Task: estimate the PBE0-D3(BJ)/SMD//B3LYP-D4 result for the aqueous cleavage of the Si-N bond of Si(OH)3-NHSiH3 (a cluster model of silicon nitride) by NH2OH (by its O) (3 further explicit waters, etchant at 1 mol/L, associative path) (remark: this method missed its lab check; ωB97M-V's Si-N barriers are far below those from measured etch rates).
Answer: Gibbs energy barrier at 25 °C (largest rise from the reactants or any minimum reached first) 76.3 kJ/mol and log10 of the Eyring rate per bond in s⁻¹ (25 °C, 1 mol/L of etchant) -0.6

Task: estimate the r2SCAN-D4/SMD//B3LYP-D4 result for the aqueous cleavage of the Si-Cl bond of Si(OSiH3)2(OH)-Cl (a cluster model of SiO2 with leftover Cl) by F⁻ (3 further explicit waters, etchant at 1 mol/L, an alternative to the lowest path found, direct path with no adduct) (remark: this method missed its lab check).
Answer: Gibbs energy barrier at 25 °C (largest rise from the reactants or any minimum reached first) 35.0 kJ/mol

Task: estimate the PBE0-D3(BJ)/SMD//B3LYP-D4 result for the aqueous cleavage of the Si-O bond of Si(OSi(OH)3)F2-OSi(OH)3 (a cluster model of SiO2) by H3PO4 (3 extra explicit H2O, [etchant] = 1 M, associative alternative to the lowest pathway found) (remark: this method missed its lab check).
Answer: Gibbs energy barrier at 25 °C (largest rise from the reactants or any minimum reached first) 48.4 kJ/mol

Task: estimate the ωB97M-V/C-PCM//B3LYP-D4 result for the reaction Si(OH)3-SiH3 + HF (Si-Si cleavage, aqueous, Si cluster model) (6 extra explicit H2O, [etchant] = 1 M, associative alternative to the lowest pathway found) (remark: this method missed its lab check).
Answer: Gibbs energy barrier at 25 °C (largest rise from the reactants or any minimum reached first) 82.3 kJ/mol

Q: What does ωB97M-V/C-PCM//B3LYP-D4 give for HO2⁻-driven oxidation in aqueous medium of the Ge–Si bond in a cluster mimicking SiGe beneath a native oxide film (Ge(OSiH3)2(SiH3)-SiH3) (3 additional explicit water molecules, 1 M etchant, stepwise oxidation, alternative to the lowest pathway found) (remark: this method missed its lab check; rough, as a constrained structure stands in for a saddle; ωB97M-V's barriers for Ge and SiGe are far above those from measured etch rates)?
A: The Gibbs energy barrier at 25 °C (largest rise from the reactants or any minimum reached first) is 35.3 kJ/mol.

Q: What does r2SCAN-D4/SMD//B3LYP-D4 give for the aqueous cleavage of the Si-O bond of Si(OH)2-O in the ring Si(OH)2O(Si(OH)2O)2 (a cluster model of strained SiO2) by HF2⁻ (3 further explicit waters, etchant at 1 mol/L, associative path) (remark: this method missed its lab check)?
A: The Gibbs energy barrier at 25 °C (largest rise from the reactants or any minimum reached first) is 48.0 kJ/mol and the log10 of the Eyring rate per bond in s⁻¹ (25 °C, 1 mol/L of etchant) is 4.4.

Q: What does r2SCAN-D4/SMD//B3LYP-D4 give for the aqueous cleavage of the Ge-O bond of Ge(OH)3-OSiH3 (a cluster model of SiGe's oxide) by two HF (3 more waters included explicitly, 1 mol dm⁻³ etchant with its components already associated, proceeds associatively) (remark: this method missed its lab check)?
A: The Gibbs energy barrier at 25 °C (largest rise from the reactants or any minimum reached first) is 35.1 kJ/mol and the log10 of the Eyring rate per bond in s⁻¹ (25 °C, 1 mol/L of preassociated etchant) is 6.6.

Q: What does ωB97M-V/SMD//B3LYP-D4 give for the silicon nitride wet-etch step in which two HF molecules cleave the Si-N bond of the model cluster Si(NH2)3-NHSiH3 in water (3 more waters included explicitly, 1 mol dm⁻³ etchant with its components already associated, proceeds associatively) (remark: this method missed its lab check; probably overstates the barrier, as another protonated group would leave first; ωB97M-V's Si-N barriers are far below those from measured etch rates)?
A: The Gibbs energy barrier at 25 °C (largest rise from the reactants or any minimum reached first) is 46.7 kJ/mol and the log10 of the Eyring rate per bond in s⁻¹ (25 °C, 1 mol/L of preassociated etchant) is 4.6.

Task: estimate the r2SCAN-D4/SMD//B3LYP-D4 result for OH⁻ attack on a Ga(OH)2(H2O)-PH2 cluster representing GaP with Ga–P bond rupture in aqueous medium (2 further explicit waters, etchant at 1 mol/L, an alternative to the lowest path found, hydrolysis) (remark: this method missed its lab check; the metal has fewer neighbors than in many solids, so may react far more easily than its film; the metal may hold too few waters; ωB97M-V's barriers on metals are below measured ones).
Answer: Gibbs energy barrier at 25 °C (largest rise from the reactants or any minimum reached first) 94.7 kJ/mol

Task: estimate the r2SCAN-D4/SMD//B3LYP-D4 result for the wet chemical oxidation of the Ge-Si bond in SiGe (cluster model Ge(SiH3)(OH)2-SiH3) by HO2⁻ in water (3 more waters included explicitly, 1 mol dm⁻³ etchant, oxidation proceeds stepwise) (remark: this method missed its lab check; another path, with a much lower barrier, may be taken instead; ωB97M-V's barriers for Ge and SiGe are far above those from measured etch rates).
Answer: Gibbs energy barrier at 25 °C (largest rise from the reactants or any minimum reached first) 20.7 kJ/mol and log10 of the Eyring rate per bond in s⁻¹ (25 °C, 1 mol/L of etchant) 9.2

Q: What does LC-ωPBE-D3(BJ)/SMD//B3LYP-D4 give for acidic Si–O hydrolysis (cluster: Si(CH3)2(OH)-OSiH3, model for: low-k SiCOH, etchant: aq. H3O⁺) (with 3 extra explicit water molecules and 1 M etchant, via a direct route with no adduct, other than the lowest route identified) (remark: this method missed its lab check; probably too high, as the hydronium must stay beside the bond)?
A: The Gibbs energy barrier at 25 °C (largest rise from the reactants or any minimum reached first) is 105.3 kJ/mol.

Q: What does r2SCAN-D4/SMD//B3LYP-D4 give for the aqueous cleavage of the In-O bond of [In(OH)3-OSi(OH)3]⁻ (a cluster model of a silicate of In) by F⁻ (1 M etchant, 3 more waters treated explicitly, bond from the metal to the incoming group forms first) (remark: this method missed its lab check; continuum solvation is poor at so high a charge; the metal has fewer neighbors than in many solids, so may react far more easily than its film; the metal may hold too few waters; ωB97M-V's barriers on metals are below measured ones; forms with a further bridge, which can be much lower, were left out)?
A: The Gibbs energy barrier at 25 °C (largest rise from the reactants or any minimum reached first) is 26.6 kJ/mol and the log10 of the Eyring rate per bond in s⁻¹ (25 °C, 1 mol/L of etchant) is 8.1.